Simulation summary

At the DD-RSH-CAM level, the P_Si defect in Ba2SiSe4 (space group P21/m) shows a trap level E_t − E_v (-/+) of 2.29 eV and a trap depth E_c − E_t (-/+) of 1.53 eV.